First-principles data

- In2NS in R-3m: PET-OMat-S (machine-learned potential) energy of formation 0.0 eV per atom
- gold vanadium oxide AuVO$_2$ in R$\bar{3}$m, ε_[0001] = +0.75%, uniaxial: PBE+D3(BJ) volume 13 Å³ per atom
- AlBP$_2$ in Pm: DFT (LDA) (remark: doubtful) mean electron mass 0.36 electron masses
- yttrium scandium aluminum nitride YSc$_3$Al$_3$N$_7$ in R3m, +3.6% isotropic strain within the (0001) plane: DFT-PBE computed smallest direct gap 1.640 eV
- Ga$_3$Al$_2$As$_4$Sb in R3m, +2.4% isotropic strain within the (0001) plane: DFT-PBEsol lattice constant a 4.172 Å, lattice constant c 49.38 Å, density 4.581 g/cm³, mean distance to the nearest neighbour 2.480 Å, shortest distance from Al to its first shell of neighbours 2.470 Å, longest distance from Al to its first shell of neighbours 2.664 Å
- Co3NiSi2 in Amm2: DFT-PBEsol density of states within about 0.2 eV of the Fermi level 0.870 states/eV per atom, spin polarisation near the Fermi level -26.66 %, largest spin moment on one atom 0.685 μB
- ordered Ga$_{0.5}$Al$_{0.5}$Sb in P3m1, ε_[1$\bar{1}$00] = +0.5%, uniaxial: HSE06@PBE computed smallest direct gap 0.786 eV
- ordered WS$_{1.5}$Te$_{0.5}$ in Pmc2$_1$, ε_[100] = -2.4%, uniaxial: PET-OMat-S+D3(BJ) (machine-learned potential) volume 19 Å³ per atom